First-principles data

rigid-ion Morse (force field) run on MgSc2GeO6 (P-3m1), (0001) plane strained biaxially by +0.8% (remark: without LO-TO splitting) finished: ω_max(Γ) = 920 cm⁻¹
r2SCAN meta-GGA run on InAlN2 (R3m), -1.5% biaxial strain in the (10-10) plane finished: calculated E_g = 1.30 eV; vs experiment: Al0.5In0.5N (alloy, wurtzite, P63mc): optical gap 2.56 eV (film, sputtered on sapphire, degenerate n-type 10^20-10^21 cm-3, Burstein-Moss shifted)
PET-OMAD-S (machine-learned potential) run on K2SCl4I2 (I4/m) finished: cell volume per atom = 29.4 Å³/atom
SevenNet-0 (machine-learned potential) run on zirconium ruthenium iron silicide (ZrRuFeSi) (F-43m) finished: elastic stiffness constant C11 = 229.1 GPa, elastic stiffness constant C12 = 163.0 GPa, elastic stiffness constant C44 = -10.89 GPa
r2SCAN meta-GGA run on lead magnesium tin telluride (Pb2MgSnTe4) (R-3m) (remark: without LO-TO splitting) finished: ω_max(Γ) = 197 cm⁻¹
r2SCAN+D3(BJ) run on TeSbBr (P3m1), on the lattice of TeAsBr (remark: without LO-TO splitting) finished: ω_max(Γ) = 220 cm⁻¹
PET-OMAD-S (machine-learned potential) run on Cs2HgGeSe4 (I-4) finished: B_0 = 21 GPa
MGGAC run on Mg2Zn4S2TeSe3 (C2) finished: calculated E_g = 2.75 eV
vdW-DF3-opt2 run on intermetallic Pd2PtSn (P4/mmm) finished: average DOS within approximately ±0.4 eV of the Fermi level = 0.348 states/eV per atom, mixing enthalpy with respect to Pm-3m Pt3Sn and Pm-3m Pd3Sn = -12.25 meV/atom
PET-OMat-S+D3(BJ) (machine-learned potential) run on K2ThBr6 (P-31m), -1% uniaxial strain along [11-20] finished: cell volume per atom = 39.3 Å³/atom
HSE06 hybrid DFT run on MgZn4Se2Te3 (R3m), uniaxial strain ε = +1% along [1-100] finished: lowest zone-center optical phonon frequency (negative if imaginary) = 28.82 cm⁻¹
HSE03 run on SrMgIn2Zn2 (P-3m1) finished: calculated E_g = 0.00 eV
mBEEF run on Heusler TaCo2Al, uniaxial strain ε = -0.75% along [110] finished: calculated E_g = 0.00 eV
LDA (VWN)+SOC run on 1T-TaS2 finished: average DOS within approximately ±0.2 eV of the Fermi level = 0.540 states/eV per atom, average electron speed at the Fermi level = 4.940 10⁵ m/s
r2SCAN+rVV10 run on NbZr2CN2 (Imm2), at the lattice parameters of HfZr2CN2 finished: average DOS within approximately ±0.2 eV of the Fermi level = 0.319 states/eV per atom
TPSS run on InSbS4 (P2/m) finished: calculated E_g = 0.46 eV